DFT results

Compound & Space group & Case & lab value & Theory & Remark & Result \\
\hline
Mg4 Se3 Te1 & Cm & +1% uniaxial strain along [010] & - & PET-OMAD-S (machine-learned potential) & - & volume per atom 27.9 Å3/atom \\
K2 Sb1 Te4 Y1 & P2/m & - & - & HSE & - & calculated band-gap energy 1.72 eV \\
In2 S1 Sn1 & I4̄2d & +2.25% uniaxial strain along [110], other dimensions held & - & PET-OMat-S (machine-learned potential) & without LO-TO splitting & top zone-centre optical mode 200 cm⁻¹ \\
AgAlO2 & P63/mmc & -1% biaxial strain in the (0001) plane & - & r²SCAN & - & calculated direct band gap 2.968 eV \\
rhombohedral graphite (C) & R-3m & +3.38% shear strain between [1-100] and [11-20] & unstrained C (diamond, Fd-3m): highest zone-centre phonon 1332 cm⁻¹ (single crystal, Raman) & GFN1-xTB (tight binding) & without LO-TO splitting & top zone-centre optical mode 1519 cm⁻¹ \\
Ag3 Br1 Cl3 Na1 & P4/mmm & - & - & WC & doubtful: it includes the strain energy of another functional's geometry & ΔE_mix vs. Pm3̄m Na₄Cl₃Br and Pm3̄m Ag₄Cl₃Br 3.129 meV atom⁻¹ \\
In4P3Sb & Amm2 & +0.75% biaxial strain in the (100) plane & - & r²SCAN & - & E_strained − E_unstrained 1.034 meV atom⁻¹; direction-averaged in-plane stress σ_ip (positive for tension) 0.831 GPa \\
AlB2-type manganese diboride & P6/mmm & - & saturation moment per atom 0.0833 μB (AlB2 type, bulk magnetic measurements) & vdW-DF & - & magnetization M 0.00 μB/atom \\
Bi8 S9 Te3 & Pm & - & - & r2SCAN+D3(BJ) & - & density 7.054 g/cm^3; average distance from each atom to its closest neighbor 2.693 Å; unit cell dimension a 11.29 Å; unit-cell edge length b 4.085 Å; lattice parameter c 11.96 Å; lattice angle β of the conventional cell 90.48 ° \\
In3 Na1 P2 Te2 & P4̄m2 & -3% biaxial strain in the (001) plane & - & DFT-LDA & without LO-TO splitting & top zone-centre optical mode 331 cm⁻¹ \\
La2 Mn2 O3 S2 & I4/mmm & - & - & r²SCAN & not the ground state & lowest zone-center optical phonon frequency (negative if imaginary) 46.52 cm⁻¹ \\
Ga1 N1 O2 Zn2 & Cmc2₁ & - & - & HSE & without LO-TO splitting & top zone-centre optical mode 729 cm⁻¹ \\
Hf1 Pt4 Ta1 & Pmmm & - & - & PET-OMat-S (machine-learned potential) & - & G_VRH 66.43 GPa; E_Hill 180.7 GPa; Poisson's ratio (Voigt–Reuss–Hill average) 0.360; longitudinal sound velocity v_l (polycrystalline) 4.029 km s⁻¹; transverse acoustic velocity v_T in polycrystalline form 1.885 km s⁻¹; Debye temperature derived from elastic moduli 246.3 K \\
TaWTi & Amm2 & - & - & HSE & - & mean density of states in a window of roughly ±0.2 eV centred on E_F 0.821 states/eV per atom \\
KB2SbO6 & R-3 & - & - & SevenNet-l3i5 (machine-learned potential) & - & G_VRH 33.97 GPa; E_Hill 84.79 GPa; C11 180.3 GPa; C12 35.99 GPa; C13 31.13 GPa; C33 47.89 GPa \\
Cl4 Mg1 Rb2 & I4/mmm & - & - & MACE-MPA-0 (machine-learned potential) & - & volume per atom 30.2 Å3/atom \\
Ru3 Ti1 & Pm3̄m & - & - & PET-OMat-S (machine-learned potential) & - & ΔE_f -0.17 eV atom⁻¹ \\
Cr3 Mo1 Nb2 & R3̄m & +1% biaxial strain in the (0001) plane, other dimensions held & - & PET-OMat-S (machine-learned potential) & - & E_strained − E_unstrained 4.185 meV atom⁻¹; direction-averaged in-plane stress σ_ip (positive for tension) 4.432 GPa \\
Al2 Co2 Si1 & P3̄m1 & +2% uniaxial strain along [0001] & - & DFT-LDA & - & mean density of states in a window of roughly ±0.2 eV centred on E_F 0.583 states/eV per atom; E_strained − E_unstrained 3.947 meV atom⁻¹; longitudinal stress in uniaxial tension (+) or compression (−) 5.117 GPa \\
F2 K1 Na1 & R3̄m & - & - & GGA-PBEsol & - & ΔE_f -2.42 eV atom⁻¹ \\
Mg1 Mo2 O4 & Fd3̄m & at 12 GPa & - & GGA-PBEsol & - & lowest zone-center optical phonon frequency (negative if imaginary) -498.6 cm⁻¹ \\
Ca1 Cu2 & Imma & - & - & OFR2 & - & mean density of states in a window of roughly ±0.2 eV centred on E_F 0.386 states/eV per atom \\
As1 Cl3 Mg3 & Pm3̄m & - & - & HSE & - & calculated band-gap energy 3.09 eV \\
Hg1 S1 Sn1 Te1 & C2/m & - & - & SG4 & - & volume per atom 25.0 Å3/atom \\
Co2AlSi2 & P-3m1 & +2% biaxial strain in the (0001) plane & - & PET-OMat-S (machine-learned potential) & without LO-TO splitting & top zone-centre optical mode 433 cm⁻¹ \\
Ag5 Br1 I4 & I4/mmm & +2% biaxial strain in the (110) plane & - & r2SCAN+D4 & - & E_strained − E_unstrained 4.021 meV atom⁻¹; direction-averaged in-plane stress σ_ip (positive for tension) 1.102 GPa \\
Al1 Ga2 In1 Sb4 & P4̄2m & - & - & GGA-PBEsol & - & K_0 49 GPa \\
Al1 Ge1 & P1̄ & - & - & r²SCAN & - & mean density of states in a window of roughly ±0.2 eV centred on E_F 0.018 states/eV per atom \\
Hf1 Nb3 Pd3 Ti3 Zr2 & Cmm2 & - & - & HSE & - & volume per atom 17.8 Å3/atom \\
B2 AuMg & Pm3̄m & +0.75% biaxial strain in the (001) plane & - & MACE-MPA-0 (machine-learned potential) & - & E_strained − E_unstrained 0.398 meV atom⁻¹; direction-averaged in-plane stress σ_ip (positive for tension) 0.472 GPa \\
Li2 Mg1 Si1 Te4 & I4̄2m & +2% uniaxial strain along [100] & - & r²SCAN & without LO-TO splitting & top zone-centre optical mode 379 cm⁻¹ \\
ZnIn2HfO6 & R3 & on the lattice of ZnIn2GeO6 & - & r²SCAN & - & lowest zone-center optical phonon frequency (negative if imaginary) 130.4 cm⁻¹; one-third of the trace of the high-frequency dielectric tensor 4.272; n_∞ (orientational average) 2.067; extraordinary minus ordinary refractive index -0.077 \\